DFT results

Crystal, Symmetry, System, Theory, Remark, Result, lab value
Cu2ZrSTe2, "C2/m, No. 12", -, MACE-MPA-0 (machine-learned potential), -, lowest optical phonon at the zone centre (negative if imaginary) 44.03 cm⁻¹, -
HfTe5, -, ultrathin sheet, DFT-LDA, doubtful, electron affinity 4.72 eV, -
TiCoSn, P63/mmc, -, mBEEF, -, density of states within about 0.4 eV of the Fermi level 0.833 states/eV per atom, -
Hf3NbS8, "P-3m1, No. 164", "point defect Nb_i^×, 36-site supercell", rVV10, "doubtful: the cells may differ in a second way, such as a distortion that only some of them made, so their differences needn't come from the stated change", density of states within about 0.4 eV of the Fermi level 0.214 states/eV per atom, -
Pb3Sn2STe4(11-20), "R3m, No. 160", thickness t = 6.7 Å, r²SCAN, -, mean distance to the nearest neighbour 2.841 Å; distance between the film's outermost nuclei 4.556 Å; shortest distance between two atoms 2.530 Å, -
RbGeO6I, P312, "(11-20) surface, 10.1 Å film", HSE, -, calculated band gap 2.95 eV, -
TiIrO4, "I4_1md, No. 109", -, r²SCAN, -, volume 10.6 Å³ per atom, -
α-As2Se3, -, "point defect Bi_Se (site 2 of 3), substitution level 1/24", TM, doubtful: it includes the strain energy of another functional's geometry, substitution energy 1.15 eV, -
Y2Sc6O, "Fm-3m, No. 225", "point defect Hf_Y, substitution level 1/8", MS-PBEl, -, density of states within about 0.4 eV of the Fermi level 1.434 states/eV per atom, -
chalcostibite CuSbS2, "Pnma, No. 62", "point defect Ru_Cu, substitution level 1/8", r2SCANh, -, calculated widest gap near the Fermi level 0.531 eV; calculated gap between filled and empty levels 0.531 eV; net spin moment of the cell 1 μB; largest spin moment on one atom 0.637 μB, undoped CuSbS2 (Pnma): band gap 1.5 eV
Co2Os2Ga, Cm, -, GGA-PBEsol, -, energy of formation 0.06 eV per atom, -
Sr2CdO3(10-10), "P-3m1, No. 164", thickness t = 15.4 Å, SCAN+rVV10, "doubtful: the cells may differ in a second way, such as a distortion that only some of them made, so their differences needn't come from the stated change", ionization potential 3.72 eV, -